DFT results

Ga5AlNP5 in Cm was studied in PBEsol, where its transverse speed of sound in a polycrystal equals 3.571 km/s and its elastic Debye temperature equals 446.3 K.